First-principles data

We ran DFT-r2SCAN on interstitial Ag diffusion in tetragonal SrTiO3 (doubly positive, unpaired electrons: 1) (remark: this method missed its lab check) and found that its migration energy barrier for 3D percolation is 2.00 eV. When N substituting for Se (NSe) in CsSnSe3 [P-1] (site 2i at 0.19 0.62 0.61) is calculated with r2SCAN+rVV10 with HSE06 band edges, the full width at half maximum of the emission band at 300 K for hole capture at charge -1 is 0.40 eV. We ran r2SCAN+rVV10 on the (110) surface of CaSb2F8 [C2/m] (ending in F over F and Sb) and found that its E_surf is 0.3 J m-2. When In substituting for Sn (InSn) in Ag2SnGeS4 [Pmn21] (in the growth that favours it most) is calculated with r2SCAN with HSE06 band edges, the formation energy at the VBM for charge state +1 is 0.33 eV, the formation energy at the VBM for charge state 0 is 1.06 eV and the formation energy at the VBM for charge state -1 is 2.00 eV. We ran r2SCAN+rVV10 on rock-salt CsH(110) (CsH-terminated, with CsH beneath, from the bulk band edges) and found that its E_vac − E_VBM is 3.4 eV. We ran DFT-r2SCAN on Ag2Te4O11(001) [P-1] (terminated by half a layer of Te, with Ag beneath, from the bulk band edges) and found that its CBM depth below vacuum is 4.1 eV. When Sn substituting for Te (SnTe) in alpha-TeO2 (in the growth that favours it most) is calculated with r2SCAN with HSE06 band edges (remark: further charges may be stable), the formation energy at the VBM for charge state 0 is 2.20 eV, the formation energy at the VBM for charge state -1 is 4.51 eV and the formation energy at the VBM for charge state -2 is 6.88 eV. When the (001) surface of Ho2CoIn8 [P4/mmm] (ending in 2 In over Co and, on the other side, ending in HoIn over 2 In) is calculated with DFT-r2SCAN, the average surface energy is 0.93 J m-2 and the mean direction-averaged surface stress (tensile positive) is 1.5 N/m. When a missing Mo atom (VMo) in WMoS4 [P-6m2] (in the growth that favours it most) is calculated with r2SCAN+rVV10 with HSE06 band edges, the formation energy at the VBM for charge state +1 is 4.87 eV, the formation energy at the VBM for charge state -2 is 5.70 eV, the formation energy at the VBM for charge state -3 is 7.19 eV and the formation energy at the VBM for charge state -4 is 8.99 eV. When La2Y2Sn2O(001) [I4/mmm] (La-terminated, with Sn beneath) is calculated with DFT-r2SCAN, the isotropic surface stress f (tensile positive) is 0.6 N/m. We ran r2SCAN with HSE06 band edges on In substituting for Sn (InSn) in rutile SnO2 (in the growth that favours it most) (remark: further charges may be stable) and found that its defect formation enthalpy with the Fermi energy at midgap is 1.54 eV. When interstitial O (O_i) in monoclinic HfO2 [P21/c] (in the growth that favours it most) is calculated with r2SCAN with HSE06 band edges, the defect formation enthalpy with the Fermi energy at midgap is 1.89 eV. We ran DFT-r2SCAN on Cu3(AsF6)F6(100) [Im-3m] (terminated by half a layer of F, with F beneath) and found that its work function is 8.6 eV. When Cu4SnP10(11-20) [R3m] (terminated by half a layer of Cu2P6, with Cu2SnP4 beneath) is calculated with DFT-r2SCAN, the E_surf is 0.9 J m-2. When a missing Al atom (VAl) in chalcopyrite AgAlS2 is calculated with DFT-HSE06, the (−2/−3) charge transition level above the VBM is 1.87 eV and the (−2/−3) charge transition level below the CBM is 1.29 eV. We ran r2SCAN with HSE06 band edges on H in an interstitial position (H_i) in calcium ferrite-type SrIn2O4 and found that its (+1/0) charge transition level above the VBM is 3.44 eV and its (+1/0) charge transition level below the CBM is 0.02 eV. When interstitial O in orthorhombic CaTiO3 [Pnma] is calculated with r2SCAN with HSE06 band edges (remark: By its imaginary polar vibration the perfect crystal would distort at 0 K, and these numbers are for the undistorted form), the full width at half maximum of the emission band at 300 K for hole capture at charge -2 is 0.66 eV. We ran DFT-HSE06 on Co on Cu's site in chalcostibite CuSbS2 [Pnma] and found that its (+1/0) charge transition level above the VBM is 1.06 eV and its (+1/0) charge transition level below the CBM is 0.56 eV. We ran DFT-r2SCAN on a self-trapped hole (STH) in Sn2O(CN2) [Pccn] (remark: no self-trapped carrier was found) and found that its EST is 0.00 eV. We ran DFT-r2SCAN on the (103) surface of ErPt2Si2 [I4/mmm] (ending in Pt over Si) and found that its Pt surface-atom displacement along the outward normal, referenced to the slab center is -0.40 Å. When a missing N atom (VN) in GaAl3N4 [P-43m] is calculated with r2SCAN with HSE06 band edges, the unpaired electron number in the q = +3 state is 0.00, the unpaired electron number in the q = +2 state is 1, the unpaired electron number in the q = +1 state is 0.00, the unpaired electron number in the q = 0 state is 1 and the unpaired electron number in the q = -1 state is 0.00. We ran DFT-r2SCAN on the (10-11) surface of Sc4As3Te [P63/mmc] (ending in Te over Sc, Sc, Sc, As, As, ScAs, Sc, Te, As and Sc) and found that its work function is 3.6 eV. When N substituting for O (NO) in Ba2AlNbO6 [Fm-3m] is calculated with DFT-HSE06, the (+1/0) charge transition level above the VBM is 1.39 eV, the (+1/0) charge transition level below the CBM is 3.10 eV, the (0/−1) charge transition level above the VBM is 1.56 eV and the (0/−1) charge transition level below the CBM is 2.93 eV. When Cu2GeTeS2 [Imm2] is calculated with DFT-r2SCAN, the volume per atom is 21 Å³/atom. When Ni3(BO3)2 [Pnnm] is calculated with r2SCAN+U, the calculated bandgap energy is 3.7 eV. When AgHg2GaS4(101) [I-42m] (terminated by half a layer of Ag, with S beneath) is calculated with DFT-r2SCAN, the E_surf is 0.3 J m-2. We ran DFT-HSE06 on Ti2VO4(010) [Fdd2] (terminated by 2 O, with Ti2V beneath, from the bulk band edges) and found that its CBM depth below vacuum is 3.0 eV. When Cu2FeSiS4(120) [Pmn21] (CuS-terminated, with SiS and CuS beneath) is calculated with DFT-r2SCAN, the local magnetic moment of the topmost Fe atoms is 2.93 Bohr magnetons. We ran r2SCAN with HSE06 band edges on N substituting for O (NO) in Ba4Sn3O10 [I4/mmm] (site 4c at 0 0.5 0) and found that its (+1/0) charge transition level above the VBM is 1.32 eV, its (+1/0) charge transition level below the CBM is 1.80 eV, its (0/−1) charge transition level above the VBM is 2.31 eV and its (0/−1) charge transition level below the CBM is 0.82 eV. When interstitial O in BaTi5O11 [P21/c] is calculated with r2SCAN with HSE06 band edges (remark: further charges may be stable), the unpaired electron number in the q = +4 state is 0.00, the unpaired electron number in the q = +3 state is 1, the unpaired electron number in the q = 0 state is 0.00 and the unpaired electron number in the q = -2 state is 0.00. We ran DFT-HSE06 on a random alloy of GaN0.933Sb0.067 [F-43m] and found that its calculated bandgap energy is 0.9 eV. We ran DFT-r2SCAN on LaPt2Si2(001) [P4/nmm] (La-terminated, with Pt beneath and, on the other side, Si-terminated, with 2 Pt beneath) and found that its average surface energy is 1.56 J m-2 and its mean direction-averaged surface stress (tensile positive) is 0.4 N/m.